With r²SCAN, we obtain for the molybdenum nitride Mo₃N₂ in R3̄m a ρ_calc of 9.36 g/cm3, an E_compound − E_competing phases of 15 meV atom⁻¹, an atomization energy per atom of 5.71 eV atom⁻¹ and a total DOS at the Fermi energy of 0.51 per eV per atom.
Calculations on the tungsten nitride W₂N₃ in P6₃/mmc with vdW-DF-cx yield a ρ_calc of 12.20 g/cm3, an E_compound − E_competing phases of 355 meV atom⁻¹ and a total DOS at the Fermi energy of 0.40 per eV per atom.
With r²SCAN, we obtain for SbB₃O₆ in C2 a ρ_calc of 3.76 g/cm3, an E_compound − E_competing phases of -26 meV atom⁻¹ and an atomization energy per atom of 6.10 eV atom⁻¹.
With r²SCAN, we obtain for ordered ZnSe₀.₈S₀.₂ in I4̄ a ρ_calc of 5.08 g/cm3, an E_compound − E_competing phases of 4 meV atom⁻¹ and an atomization energy per atom of 2.92 eV atom⁻¹.
With r2SCAN+rVV10, we obtain for Y₃SbTe₂ in Immm a ρ_calc of 6.11 g/cm3, an E_compound − E_competing phases of 5 meV atom⁻¹, an atomization energy per atom of 5.01 eV atom⁻¹ and a total DOS at the Fermi energy of 0.47 per eV per atom.
Calculations on La₆Ge₂AsTe₃ in C2/m with r2SCAN+rVV10 yield a ρ_calc of 6.18 g/cm3, an E_compound − E_competing phases of 0 meV atom⁻¹, an atomization energy per atom of 5.32 eV atom⁻¹ and a total DOS at the Fermi energy of 0.23 per eV per atom.
Calculations on the La-Hg-Sn compound La₂Hg₃Sn₃ in Pmmm with r²SCAN yield a ρ_calc of 9.54 g/cm3, an E_compound − E_competing phases of 28 meV atom⁻¹, an atomization energy per atom of 2.92 eV atom⁻¹ and a total DOS at the Fermi energy of 0.51 per eV per atom.
Calculations on GdRh in Pm-3m with r²SCAN yield a ρ_calc of 10.55 g/cm3, an E_compound − E_competing phases of -44 meV atom⁻¹, an atomization energy per atom of 5.51 eV atom⁻¹ and a total DOS at the Fermi energy of 0.40 per eV per atom.
With GGA-PBEsol, we obtain for Bi₃AsSe₂ in C2/c a ρ_calc of 8.85 g/cm3, an E_compound − E_competing phases of 68 meV atom⁻¹ and a total DOS at the Fermi energy of 0.49 per eV per atom.
With r²SCAN, we obtain for the Hf-Pd compound Hf₂Pd in I4/mcm a ρ_calc of 13.14 g/cm3, an E_compound − E_competing phases of 67 meV atom⁻¹, an atomization energy per atom of 6.06 eV atom⁻¹ and a total DOS at the Fermi energy of 0.73 per eV per atom.
Calculations on the Pa-Cu-In compound PaCu₂In in Fm3̄m with r²SCAN yield a ρ_calc of 10.75 g/cm3, an E_compound − E_competing phases of 32 meV atom⁻¹, an atomization energy per atom of 4.22 eV atom⁻¹ and a total DOS at the Fermi energy of 0.67 per eV per atom.
Calculations on the Pd-Cu compound Pd₄Cu₃ in C2/m with r²SCAN yield a ρ_calc of 10.59 g/cm3, an E_compound − E_competing phases of 90 meV atom⁻¹, an atomization energy per atom of 4.03 eV atom⁻¹ and a total DOS at the Fermi energy of 0.67 per eV per atom.
Calculations on Zn2NI in Pnma with r2SCAN+rVV10 yield a ρ_calc of 5.78 g/cm3, an E_compound − E_competing phases of -55 meV atom⁻¹ and an atomization energy per atom of 2.74 eV atom⁻¹.
Calculations on Hg₂PO₃F in Ibam with r2SCAN+rVV10 yield a ρ_calc of 6.85 g/cm3, an E_compound − E_competing phases of -15 meV atom⁻¹ and an atomization energy per atom of 3.73 eV atom⁻¹.
Calculations on the titanium tin carbide Ti₄SnC₃ in P6₃/mmc with r²SCAN yield a ρ_calc of 5.76 g/cm3, an E_compound − E_competing phases of 1 meV atom⁻¹, an atomization energy per atom of 6.51 eV atom⁻¹ and a total DOS at the Fermi energy of 0.33 per eV per atom.
Calculations on Mo2O5 in I-4 with HSE06 yield a ρ_calc of 4.96 g/cm3 and an E_compound − E_competing phases of 44 meV atom⁻¹.
Calculations on the bismuth sulfide BiS₂ in C2/m with r2SCAN+D4 yield a ρ_calc of 6.24 g/cm3 and an E_compound − E_competing phases of 13 meV atom⁻¹.
Calculations on Sr₃Ge₂P₄ in P2₁/c with r2SCAN+rVV10 yield a ρ_calc of 3.90 g/cm3, an E_compound − E_competing phases of -55 meV atom⁻¹ and an atomization energy per atom of 4.09 eV atom⁻¹.
Calculations on the yttrium iridium silicide Y₂Ir₃Si in R3̄m with r²SCAN yield a ρ_calc of 12.49 g/cm3, an E_compound − E_competing phases of 24 meV atom⁻¹, an atomization energy per atom of 6.71 eV atom⁻¹ and a total DOS at the Fermi energy of 0.57 per eV per atom.
With r²SCAN, we obtain for BeGeAs₂ in I4̄2d a ρ_calc of 4.86 g/cm3, an E_compound − E_competing phases of -66 meV atom⁻¹ and an atomization energy per atom of 3.60 eV atom⁻¹.
With r²SCAN, we obtain for Cu₂MgSiS₄ in I4̄2m a ρ_calc of 3.44 g/cm3, an E_compound − E_competing phases of 3 meV atom⁻¹ and an atomization energy per atom of 4.09 eV atom⁻¹. In experiments on Cu2MgSiS4 (orthorhombic, Pmn21), the density is 3.392 g/cm³ (from X-ray cell).
Calculations on NiRhTeO6 in P42nm with r2SCAN+U yield a ρ_calc of 6.65 g/cm3 and an E_compound − E_competing phases of 20 meV atom⁻¹.
Calculations on the Mg-Ru-Sn compound Mg₂RuSn in Fm3̄m with r²SCAN yield a ρ_calc of 6.24 g/cm3, an E_compound − E_competing phases of 289 meV atom⁻¹, an atomization energy per atom of 3.17 eV atom⁻¹ and a total DOS at the Fermi energy of 0.40 per eV per atom.
Calculations on NiSeO₄ in Cmcm with r2SCAN+U yield a ρ_calc of 4.77 g/cm3 and an E_compound − E_competing phases of -79 meV atom⁻¹. In experiments on NiSeO4 (Cmcm), the density is 4.808 g/cm³ (NiSO4 type, 298 K, X-ray density, X-ray powder diffraction).